Computed values

We ran G₀W₀@r2SCAN on orthorhombic Sc<sub>3</sub>TiTa [Pnma] (start: r²SCAN) and found that its G0W0 quasiparticle lifetime of electrons 2 eV above the Fermi level is 3.3 fs, its inelastic mean free path of electrons at 2 eV from one-shot GW is 0.4 nm, its τ<sub>h</sub> at 2 eV (G₀W₀) is 2.5 fs, its inelastic mean free path (IMFP) of 2 eV holes from G₀W₀ is 0.5 nm and its inelastic mean free path of electrons at 5 eV from one-shot GW is 0.2 nm.
When monoclinic Ge<sub>4</sub>S<sub>5</sub> [C2/m] (start: r²SCAN) is calculated with G₀W₀@r2SCAN, the G0W0 quasiparticle lifetime of electrons 2 eV above the Fermi level is 13.9 fs, the inelastic mean free path of electrons at 2 eV from one-shot GW is 7.4 nm, the τ<sub>h</sub> at 2 eV (G₀W₀) is 6.2 fs, the inelastic mean free path (IMFP) of 2 eV holes from G₀W₀ is 2.5 nm and the inelastic mean free path of electrons at 5 eV from one-shot GW is 1.2 nm.
When Mo2P [P-62m] (start: r²SCAN) is calculated with G₀W₀@r2SCAN, the G0W0 quasiparticle lifetime of electrons 2 eV above the Fermi level is 4.2 fs, the inelastic mean free path of electrons at 2 eV from one-shot GW is 0.7 nm, the τ<sub>h</sub> at 2 eV (G₀W₀) is 7.1 fs, the inelastic mean free path (IMFP) of 2 eV holes from G₀W₀ is 1.5 nm and the inelastic mean free path of electrons at 5 eV from one-shot GW is 0.4 nm.
When rhombohedral HfZrC<sub>2</sub> [R-3m] is calculated with G₀W₀@r2SCAN, the G0W0 quasiparticle lifetime of electrons 2 eV above the Fermi level is 18.8 fs, the inelastic mean free path of electrons at 2 eV from one-shot GW is 18.0 nm, the inelastic mean free path of electrons at 5 eV from one-shot GW is 3.1 nm, the τ<sub>h</sub> at 2 eV (G₀W₀) is 14.0 fs and the inelastic mean free path (IMFP) of 2 eV holes from G₀W₀ is 6.1 nm.
When orthorhombic HfGeSi [Cmcm] (start: r²SCAN) is calculated with G₀W₀@r2SCAN, the G0W0 quasiparticle lifetime of electrons 2 eV above the Fermi level is 15.5 fs, the inelastic mean free path of electrons at 2 eV from one-shot GW is 8.0 nm, the τ<sub>h</sub> at 2 eV (G₀W₀) is 17.1 fs, the inelastic mean free path (IMFP) of 2 eV holes from G₀W₀ is 9.7 nm and the inelastic mean free path of electrons at 5 eV from one-shot GW is 1.6 nm.
We ran G₀W₀@r2SCAN on NbB4 [P63/mmc] (start: r²SCAN) and found that its G0W0 quasiparticle lifetime of electrons 2 eV above the Fermi level is 8.7 fs, its inelastic mean free path of electrons at 2 eV from one-shot GW is 6.2 nm, its τ<sub>h</sub> at 2 eV (G₀W₀) is 5.5 fs, its inelastic mean free path (IMFP) of 2 eV holes from G₀W₀ is 3.7 nm and its inelastic mean free path of electrons at 5 eV from one-shot GW is 1.4 nm.
We ran G₀W₀@r2SCAN on V3P2S [P63/mmc] (start: r²SCAN) and found that its G0W0 quasiparticle lifetime of electrons 2 eV above the Fermi level is 4.7 fs, its inelastic mean free path of electrons at 2 eV from one-shot GW is 0.9 nm, its τ<sub>h</sub> at 2 eV (G₀W₀) is 5.0 fs, its inelastic mean free path (IMFP) of 2 eV holes from G₀W₀ is 2.0 nm and its inelastic mean free path of electrons at 5 eV from one-shot GW is 0.5 nm.
We ran G₀W₀@r2SCAN on hexagonal TaReN<sub>2</sub> [P-6m2] (start: r²SCAN) and found that its G0W0 quasiparticle lifetime of electrons 2 eV above the Fermi level is 2.5 fs, its inelastic mean free path of electrons at 2 eV from one-shot GW is 0.6 nm, its τ<sub>h</sub> at 2 eV (G₀W₀) is 8.8 fs, its inelastic mean free path (IMFP) of 2 eV holes from G₀W₀ is 3.1 nm and its inelastic mean free path of electrons at 5 eV from one-shot GW is 0.9 nm.
We ran G₀W₀@r2SCAN on GaSn2Ge2 [I-4] (start: r²SCAN) and found that its G0W0 quasiparticle lifetime of electrons 2 eV above the Fermi level is 28.0 fs, its inelastic mean free path of electrons at 2 eV from one-shot GW is 18.1 nm, its τ<sub>h</sub> at 2 eV (G₀W₀) is 3.1 fs, its inelastic mean free path (IMFP) of 2 eV holes from G₀W₀ is 1.6 nm and its inelastic mean free path of electrons at 5 eV from one-shot GW is 1.8 nm.
We ran G₀W₀@r2SCAN on trigonal Sn<sub>3</sub>SbAs<sub>2</sub> [P-3m1] (start: r²SCAN) and found that its G0W0 quasiparticle lifetime of electrons 2 eV above the Fermi level is 13.9 fs, its inelastic mean free path of electrons at 2 eV from one-shot GW is 17.1 nm, its τ<sub>h</sub> at 2 eV (G₀W₀) is 7.2 fs, its inelastic mean free path (IMFP) of 2 eV holes from G₀W₀ is 6.6 nm and its inelastic mean free path of electrons at 5 eV from one-shot GW is 3.2 nm.
We ran G₀W₀@r2SCAN on rhombohedral Au<sub>4</sub>Zn<sub>3</sub>Al [R-3m] (start: r²SCAN) and found that its G0W0 quasiparticle lifetime of electrons 2 eV above the Fermi level is 19.3 fs, its inelastic mean free path of electrons at 2 eV from one-shot GW is 24.2 nm, its τ<sub>h</sub> at 2 eV (G₀W₀) is 22.1 fs, its inelastic mean free path (IMFP) of 2 eV holes from G₀W₀ is 25.5 nm and its inelastic mean free path of electrons at 5 eV from one-shot GW is 4.4 nm.
We ran G₀W₀@r2SCAN on hexagonal barium disilicide (BaSi<sub>2</sub>) [P6/mmm] and found that its G0W0 quasiparticle lifetime of electrons 2 eV above the Fermi level is 5.2 fs, its inelastic mean free path of electrons at 2 eV from one-shot GW is 4.7 nm, its inelastic mean free path of electrons at 5 eV from one-shot GW is 1.4 nm, its τ<sub>h</sub> at 2 eV (G₀W₀) is 4.7 fs and its inelastic mean free path (IMFP) of 2 eV holes from G₀W₀ is 2.2 nm.